First-principles data

* a-Al2O3 with a surface OH coverage of 7.2 per nm², reaction PCl3 → PCl2* + Cl*, simulation cell cross-section 1.11 nm²: HSE06-D3(BJ)//r2SCAN+rVV10 (remark: not checked against measurements; one patch of a glass that a learned potential made; other bonds change too; the slab has a lower form) reaction energy (from the separated reactants to the adsorbed products, with the surface annealed) -1.09 eV
* the reaction Ti(CH3)2(Cp)* → Ti(CH3)(Cp)* + CH3* on N/Ti-terminated TiN(100): r2SCAN+rVV10//rev-vdW-DF2 (remark: this method puts whole depositions too far uphill) reaction energy (each species adsorbed separately) 0.56 eV
* I dissociation step SiI2N(C(CH3)(NCH(CH3)2))(CH(CH3)2)(ad) → SiIN(C(CH3)(NCH(CH3)2))(CH(CH3)2)(ad) + I(ad) on the Co/Si-terminated CoSi(100) slab: RPBE//rev-vdW-DF2 (remark: not checked against measurements) reaction energy (each species adsorbed separately) -0.78 eV
* reaction Rh(acac)(cod)* + O* → Rh(cyclo[CH2CH2CHCHCH2CHCHCH])(acac)* + OH* on Rh(211), acac: acetylacetonate, cod: 1,5-cyclooctadiene: r2SCAN+rVV10//rev-vdW-DF2 (remark: this method puts whole depositions too far uphill; the slab's lower magnetic state isn't used) reaction energy (each species adsorbed separately) -1.58 eV
* SiCl2N(CH3)2(ads) → N(CH3)2(ads) + SiCl2(ads) on NiSi2(111) with Si termination: optB88-vdW//rev-vdW-DF2 (remark: not checked against measurements) reaction energy (each species adsorbed separately) 0.18 eV
* clean Co(0001) surface, reaction HfCp(OMe)3 → C8H13HfO3* + H* (by C-H scission; HfCp(OMe)3 = (cyclopentadienyl)trimethoxohafnium), simulation cell cross-section 0.84 nm²: rev-vdW-DF2//r2SCAN+rVV10 (remark: not checked against measurements) reaction energy (from the separated reactants to the adsorbed products, with the surface annealed) -1.67 eV
* reaction SiN(CH3)2* → N(CH3)2* + Si* on Si-terminated HfSi(210) (axes b < c < a): r2SCAN+rVV10//rev-vdW-DF2 (remark: not checked against measurements) reaction energy (each species adsorbed separately) 0.32 eV
* elementary step CH2CH* + O* → CH2C* + OH* on Ir(111): r2SCAN+rVV10//rev-vdW-DF2 (remark: not checked against measurements) reaction energy (each species adsorbed separately) -0.31 eV